Simulation summary

We ran DFT (r2SCAN) on La2NTeF (space group C2/m) and found that its ⟨d⟩ from the Te site to its 5 NNs is 3.402 Å.